Q: What does r2SCAN give for Al1 Sr3 Zn3 (C2/m, monoclinic)?
A: The maximum ρλ over the transport axes is 56.0 ×10⁻¹⁶ Ω m² and the spin polarization of the current is 3 %.

Q: What does r2SCAN give for copper germanium sulfide (P31m, trigonal)?
A: The maximum ρλ over the transport axes is 89.9 ×10⁻¹⁶ Ω m².

Task: estimate the r2SCAN result for ZrPdAu (I4mm).
Answer: maximum ρλ over the transport axes 17.2 ×10⁻¹⁶ Ω m²

Task: estimate the r2SCAN result for Hf2Au2Zn15 (R-3m).
Answer: maximum ρλ over the transport axes 20.4 ×10⁻¹⁶ Ω m²

Task: estimate the r2SCAN+rVV10 result for TiSnSe3 (P21/m).
Answer: maximum ρλ over the transport axes 251 ×10⁻¹⁶ Ω m²

Q: What does r2SCAN give for N1 Sc2 Zn1 Zr1 (P4/mmm, tetragonal)?
A: The maximum ρλ over the transport axes is 26.1 ×10⁻¹⁶ Ω m².

Task: estimate the r2SCAN result for In5 Mg6 Sb1 (P2/m, monoclinic).
Answer: maximum ρλ over the transport axes 12.6 ×10⁻¹⁶ Ω m²

Task: estimate the r2SCAN result for As4 Pd1 Sn5 (I4/mmm, tetragonal).
Answer: maximum ρλ over the transport axes 18.5 ×10⁻¹⁶ Ω m²